{"formula": "fluorinated (1̄11) surface of monoclinic HfO₂ with 18.3 F atoms per nm²", "case": "Zr atom (bonded to 4 N, and to 2 F of the surface) of intact adsorbed Zr(NMe2)4, adsorbed at an areal density of 0.76/nm²", "xc": "r2SCAN+rVV10", "remark": "the surface is metastable, as it has a lower form; a bond of the surface opens", "length of the shortest zirconium–nitrogen bond [Å]": 1.99, "Zr-N bond length (max) [Å]": 2.41, "d_min(Zr_ads–F_surf) [Å]": 2.26, "longest Zr–F bond length to the surface [Å]": 2.50, "z coordinate relative to the highest non-hydrogen atom of the slab without adsorbate [Å]": 1.4}